Simulation summary

SrMgRh in P-62m, #189 by r2SCAN -> intraband plasma frequency 2.59 eV, rms band velocity at the Fermi level 3.39 ×10⁵ m/s, ρ·λ 26.5 ×10⁻¹⁶ Ω m², minimum plasma energy ħω_p 2.51 eV, largest principal value of ωp 2.73 eV, ρλ product along the best axis 25.8 ×10⁻¹⁶ Ω m²
CsNCl in P21/c by r2SCAN+rVV10 shifted to the HSE06 gap -> principal refractive index at 589 nm (31° from a) 1.47, refractive index at 589 nm for light polarized along b 1.49, n (λ = 589 nm, E at 19° to c) 1.52